Task: estimate the r2SCAN meta-GGA result for tetragonal BaCuGa3 (I4mm).
Answer: heat of formation -0.39 eV atom⁻¹

Task: estimate the N12 result for orthorhombic Cu2S3Si (Cmc21) (remark: doubtful: it includes the strain energy of another functional's geometry).
Answer: heat of formation -0.43 eV atom⁻¹

Task: estimate the BLYP result for the point defect N_O (site 2 of 2) in rhombohedral Bi2LaO6Sc (R3) (1 in 24).
Answer: net spin magnetization integrated over the cell 1 Bohr magnetons and largest local magnetic moment (spin contribution) 0.633 Bohr magnetons

Task: estimate the GGA-PBEsol result for orthorhombic Al5Ti6W(010) surface (Cmmm) (18.5 Å film).
Answer: surface formation energy 1.90 J m-2

Task: estimate the PBEsol+DMFT result for orthorhombic B4Ir4RhY2 (Fmmm).
Answer: largest local d moment surviving at long times in the paramagnet 0.047 Bohr magnetons and highest instantaneous on-site magnetic moment of the d electrons 1.228 Bohr magnetons

Task: estimate the BEEF-vdW result for the (11-20) surface of LaAlSi2 (P-3m1) (8.3 Å film).
Answer: electron work function 3.72 eV

Task: estimate the rMS-RPBEl result for a (110) film of MgRu2Al3 (about 9 Å thick (on the ordered crystal's own axes), with In for the outermost Al).
Answer: electron work function 4.14 eV

Q: What does DD-PBE0 give for W substituting for Ge in pyrite-type GeN2 (Pa-3) (1 in 8)?
A: The calculated largest Eg near the Fermi energy is 1.172 eV, the calculated energy gap between occupied and unoccupied states is 1.172 eV, the net spin magnetization integrated over the cell is 2 Bohr magnetons and the largest local magnetic moment (spin contribution) is 1.083 Bohr magnetons.

Task: estimate the DFT-LDA result for monoclinic FO3SeY(001) surface (P21/c) (7.0 Å film).
Answer: calculated direct gap Eg,dir 4.496 eV

Q: What does HISS+SOC give for monoclinic AgS2Y(100) surface (C2/m) (13.0 Å film)?
A: The calculated band-gap energy is 3.52 eV.

Task: estimate the r2SCAN meta-GGA result for the point defect C_Al in rhombohedral lanthanum aluminum oxide (1 in 8).
Answer: net spin magnetization integrated over the cell 1 Bohr magnetons and largest local magnetic moment (spin contribution) 0.250 Bohr magnetons

Task: estimate the DFT-LDA result for a neutral Li interstitial in Ga4NAs3 (Amm2) (32-atom cell, from the pure elements) (remark: doubtful: it includes the strain energy of another functional's geometry).
Answer: ΔEf -1.26 eV